Computed values

AlHfB4 (P6/mmm), 2:2 superlattice
functional: DFT-HSE06
density of states within about 0.4 eV of the Fermi level: 0.143 states/eV per atom

Mo2S3Se (Imm2)
functional: optB88-vdW
density of states within about 0.4 eV of the Fermi level: 0.551 states/eV per atom

Zn4Ca3BaGe4 (C2/m), uniaxial strain ε = -1.6% along [001]
functional: DFT-HSE06
density of states within about 0.4 eV of the Fermi level: 0.139 states/eV per atom
energy relative to the unstrained cell: 2.429 meV/atom
uniaxial stress, positive in tension: -2.056 GPa

AlNi4Co2Ge5 (I4/mmm)
functional: optB88-vdW
density of states within about 0.4 eV of the Fermi level: 0.552 states/eV per atom
spin polarisation near the Fermi level: -15.55 %
largest spin moment on one atom: 0.469 μB